## 3C-CSi (F4̄3m), Al interstitial, in the lowest-energy configuration along its migration path
r²SCAN results
remark: not checked against measurements
isotropic elastic dipole in charge state +3 with the Fermi level at the VBM (positive for lattice expansion): 16.3 eV

## Si(100)-(2×1), with one H on each dimer atom, band of the O-C stretch of CH3 bonded to O (mixed with the skeletal bend at Si bonded to C, two O and Si; 3 modes per cell) at the reacting site after the step Si-H* + Si(nPr)(OMe)3 → Si-Si(nPr)(OMe)2* + MeOH, 1.2 nm² cell
rev-vdW-DF2 results
remark: the product may have lower forms
d_avg of the bonds involved in the stretching mode: 1.428 Å

## monoclinic Al₃N₄Y (Cm), Ta interstitial, ordered alloy
HSE results
remark: this charge state isn't settled
closest tantalum–nitrogen distance, charge state +2: 1.95 Å
closest tantalum–nitrogen distance, charge state +1: 2.14 Å
closest tantalum–nitrogen distance, charge state 0: 2.15 Å
closest tantalum–nitrogen distance, charge state -2: 1.93 Å

## initially bare Ag(111), after adsorbing 10.4 Cl per nm², reaction Cl(g) → Cl(surface), 0.86 nm² cell
rev-vdW-DF2//r2SCAN+rVV10 results
remark: r2SCAN+rVV10 missed its lab check; a rebuilt layer, which a real surface needn't reach
integral reaction energy at this coverage, averaged from zero coverage: -2.72 eV

## cubic AlNi (Pm3̄m), W diffusing by the vacancy mechanism, substitutional on the Al site, paired with V_Al
r²SCAN results
QTAIM (Bader) net atomic charge of W at the saddle point: 0.74 e
m_W at the TS: 0.0 μB
relaxation volume ΔV_rel at the transition state: -0.6 Å^3
shortest W–Ni separation in the transition-state geometry: 2.37 Å

## a-InZnO (In:Zn = 1:5), Zn atom (bonded to 4 O at 1.92 to 2.02 Å), quenched structure 1, no defects
r2SCAN with semicore states results
remark: such values missed their lab check; a learned potential made the glass
electric quadrupole interaction constant C_Q(⁶⁷Zn): -18.2 MHz

## first transition state in the aqueous cleavage of the Si-O bond of Si(NH2)(OH)2-OSiH3 (a cluster model of silicon oxynitride) by HF with H3O⁺, 3 further explicit waters, etchant at 1 mol/L, its parts already together, associative path; at this point: Si-F forms
ωB97M-V/SMD//B3LYP-D4 results
Wiberg bond order between the central Si and the leaving O: 0.77
intrinsic atomic orbital (IAO) charge on the Si center: 1.93 e
IAO charge on the leaving O: -1.01 e
bond order (Wiberg) of the nascent Si–F bond: 0.12

## non-crystalline HfO₂ with 6.7 surface OH groups per square nanometer, reaction O-H* + Ru(EtCp)2 → O-Ru(EtCp)* + EtCpH (Ru(EtCp)2 = bis(ethylcyclopentadienyl)ruthenium) at a full inhibitor layer of 3-hexyne (bound by hexyne + H* → C6H11*; 2.5 per nm²), less one molecule per cell,, cell footprint 1.19 nm², gas pressure set to 10 Pa
transition-state theory on rev-vdW-DF2//r2SCAN+rVV10 results
remark: not checked against measurements; from a constrained structure, not a true saddle; one patch of a glass that a learned potential made; with estimated vibrations
log10 of the reaction probability at 250 °C: -21.3

## (2×1)-O/W(110) with 1/2 ML of O at 3-fold sites, reaction Hf(NMe2)4 → Hf(NMe2)3* + NMe2* (dissociative adsorption), periodic surface cell, 1.13 nm²
rev-vdW-DF2//r2SCAN+rVV10 results
remark: r2SCAN+rVV10 missed its lab check on barriers; a higher saddle may lie on the way; a lower path may exist; crowded by its periodic images; the saddle covers only a later part of the step
barrier height with respect to the start of the path: 0.03 eV
apparent activation energy (TS relative to the separated reactants): -2.43 eV
reverse barrier: 0.24 eV
overall activation energy, largest rise from any state to a later one: 0.03 eV

## ion-pair production in the gas phase (e + CH₂ClI → CH₂I⁺ + Cl⁻ + e)
r2SCAN-D4//ωB97X-D3(BJ) results
remark: not checked against measurements
thermodynamic threshold energy at 0 K: 8.16 eV

## amorphous SiO2 with 4.1 F per nm², B atom (in BCl2; bonded to 2 Cl, and to O of the surface) of reacted BCl3 (split into BCl2 (on O) and Cl (on Si)), coverage 0.69 per nm²
r2SCAN ΔSCF on r2SCAN+rVV10 geometries results
remark: not checked against measurements; one small patch, and a learned potential made the glass; the surface is metastable, as it has a lower form; other products may be lower
B 1s core-level shift with respect to B bound to 3 Cl atoms in gaseous BCl₃: -0.34 eV
B 1s CLS in the initial-state approximation, relative to B bonded to 3 Cl in an isolated BCl₃ molecule: 0.07 eV
electronic relaxation part of the boron 1s XPS shift, referenced to B attached to 3 Cl in BCl₃ vapour: -0.41 eV

## diamond-cubic Ge (Fd-3m), interstitial C, in its lowest form at each charge
DD-r2SCAN results
minimum principal component of the elastic dipole tensor, charge state +1, Fermi level at the valence band maximum (positive for expansion): -2.1 eV
median eigenvalue of P_ij for q = +1 and E_F = E_v (positive = lattice expansion): 7.7 eV
highest principal component of the elastic dipole tensor, P_max (charge state +1, Fermi level at the valence band maximum, positive for expansion of the host): 14.9 eV

## pristine Mo(110), Mo(CO)6 adsorbed on a full inhibitor layer of 1-hexyne (bound by BuCCH → C6H9* + ½ H2; 5.9 per nm²), simulation cell cross-section 1.54 nm²
transition-state theory on optB88-vdW//r2SCAN+rVV10 results
remark: not checked against measurements; with estimated vibrations
decadic logarithm of the molecular desorption rate constant in s⁻¹ at 150 °C: 12.3

## breaking of the Si–N bond by two molecules of aqueous HF in a Si(NH₂)₃-NHSiH₃ cluster representing silicon nitride, 1 M pre-complexed etchant, +3 explicit H2O, associative route
PBE0-D3(BJ)/SMD//B3LYP-D4 results
remark: this method missed its lab check
relative Gibbs energy of intermediate 3 (adduct, 25 °C, separated reactants = 0): -90.1 kJ/mol
free energy of the adduct INT4 relative to the isolated reactants at 25 °C: -55.2 kJ/mol
ΔG(TS5) vs. separated reactants (H transfer, 25 °C): -50.6 kJ/mol
free energy of intermediate 5 (adduct) at 25 °C with respect to the separated reactants: -52.7 kJ/mol
G_rel of the 6th TS (Si–N bond scission, T = 25 °C, zero at separated reactants): -43.9 kJ/mol
Gibbs free energy of the product complex relative to the separated reactants at 25 °C: -100.8 kJ/mol

## cubic In₂O₃, In vacancy defect, In site with 6 O ligands, mean bond length 2.18 Å, net spin moment 1 μB when the charge is -2 and 0 μB when it is -3, metastable geometry at charge -2
HISS results
remark: one charge is never the lowest (negative U)
mass-weighted lattice relaxation ΔQ between the -2 and -3 charge states: 3.10 amu^½ Å
largest atomic displacement between the -2 and -3 charge states: 0.18 Å

## single Al-for-Si substitution 1.9 Å under the mixed Co–Si termination of CoSi₂(110)
rev-vdW-DF2 results
Al height above the topmost atoms of the clean surface: -1.87 Å
off-site relaxation distance of aluminum: 0.01 Å
distance from the aluminum atom to its nearest cobalt neighbor: 2.39 Å
distance from the aluminum atom to its nearest silicon neighbor: 2.60 Å
Bader charge of the aluminum atom: 1.99 e
maximal displacement magnitude among host atoms: 0.09 Å

## HF-induced Hf–O bond scission in HfF₃-OSi(OH)₃ (a cluster representing hafnium silicate) in water, 3 additional explicit water molecules, 1 M etchant, pathway in which the metal first binds the incoming group
ωB97M-V/C-PCM//B3LYP-D4 results
remark: this method missed its lab check; includes the metal's uptake of water; the metal may hold too few waters; forms with a further bridge, which can be much lower, were left out
Gibbs free energy of the product complex relative to the separated reactants at 25 °C: -131.3 kJ/mol

## acetic acid (CH3COOH) on pristine AlN(101̄0), coverage 1.08 × 10¹⁴ cm⁻², molecular state
r2SCAN+rVV10 results
remark: not checked against measurements; at best metastable, as a reacted form is lower in r2SCAN+rVV10
E_ads (negative for stable adsorption): -2.29 eV

## amorphous Al2O3 with 7.2 OH per nm², reaction HCOOH → CHO2* + H*, 1.11 nm² cell, gas at 10 Pa
transition-state theory on ωB97M-V//r2SCAN+rVV10 results
remark: r2SCAN+rVV10 missed its lab check on sticking probabilities; includes a surface proton's move; no saddle was found; one patch of a glass that a learned potential made; the product can fall back, so it assumes a further step that takes 1 s; the slab has a lower form
log10(net TOF / s⁻¹) at 150 °C, without competing reactions: 1.5
log10(net TOF / s⁻¹) at 250 °C, without competing reactions: -1.4
log10(net TOF / s⁻¹) at 350 °C, without competing reactions: -3.3
log10(net TOF / s⁻¹) at 450 °C, without competing reactions: -4.7

## non-crystalline TiO₂ with 4.1 surface OH groups per square nanometer, tetrakis(dimethylamido)titanium adsorbed on a full inhibitor layer of bis(dimethylamino)dimethylsilane (bound by SiMe2(NMe2)2 + H* → SiC4H12N* + C2H7N; 2.0 per nm²), simulation cell cross-section 1.46 nm²
transition-state theory on r2SCAN+rVV10 results
remark: not checked against measurements; one patch of a glass that a learned potential made; with estimated vibrations
activation energy for molecular desorption from the Arrhenius equation at 250 °C: 0.76 eV
log10 of the pre-exponential for desorption of the adsorbed molecule without reaction, in s⁻¹, at 250 °C: 18.8
decadic logarithm of the molecular desorption rate constant in s⁻¹ at 150 °C: 9.8
decadic logarithm of the molecular desorption rate constant in s⁻¹ at 250 °C: 11.5
decadic logarithm of the molecular desorption rate constant in s⁻¹ at 350 °C: 12.7

## hydrogen-passivated silicon (001) 2×1 surface at +3.0% strain parallel to the surface, neutral Sb atom on Si's site, periodic surface cell, 2.51 nm²
RPBE//r2SCAN+rVV10 results
remark: r2SCAN+rVV10 missed its lab check
energy change on moving the atom from the ninth layer to the top layer: 0.25 eV
E_seg, 9th → 2nd layer (negative if favorable): -0.11 eV
segregation energy to the 3rd atomic layer from the 9th, between the dimer rows (negative = energetically favored): -0.15 eV
segregation energy from the ninth to the third atomic layer (under a dimer row), negative if favourable: 0.06 eV
fourth-layer segregation energy between the dimer rows, referenced to the ninth layer, negative if favourable: -0.12 eV
segregation energy from layer 9 to layer 4 (beneath a dimer row), negative if favorable: 0.08 eV

## amorphous In-Ga-Zn oxide (In:Ga:Zn = 2:2:1), Ga atom (bonded to 4 O; 2.73 Å from the defect) at interstitial H (charge -1; as H on metal; nearest metals In at 1.9 Å, In at 2.0 Å, Zn at 2.5 Å, Ga at 2.7 Å and Zn at 3.1 Å)
HSE06 on r2SCAN geometries results
remark: such values missed their lab check; a learned potential made the glass; usually not the lowest form at this charge; includes a lasting rearrangement of the glass
⁷¹Ga quadrupolar coupling constant C_Q: 16.6 MHz

## elementary step TiBr₄* + AlCl₃* → AlBrCl₃* + TiBr₃* on Al-terminated Al₃Ti(110)
rev-vdW-DF2 results
remark: close to its periodic image, so may depend on the cell's size
Ti–Br distance in the transition state, breaking bond: 4.48 Å
forming Br-Al bond distance at the TS: 2.92 Å
magnitude of the TS imaginary frequency with the slab atoms held fixed: 31 cm-1
net Bader charge of the adsorbate at the transition state: -2.66 e
ZPE correction to the forward barrier: -0.02 eV

## a-InZnO (In:Zn = 1:2), Zn atom (neighbours O at 1.91, 1.91 and 1.95 Å; H at 1.83 Å; nearest metal In at 3.00 Å; 1.83 Å from the defect) at an O vacancy holding one H (charge +1; as H on metal; the missing O was bonded to 2 In and 2 Zn; nearest metals Zn at 1.9 Å, In at 2.1 Å, In at 2.3 Å, Zn at 2.9 Å and Zn at 3.5 Å)
HSE06 on r2SCAN geometries results
remark: such values missed their lab check; a learned potential made the glass
electric quadrupole interaction constant C_Q(⁶⁷Zn): 27.9 MHz
asymmetry parameter of the nuclear quadrupole interaction: 0.56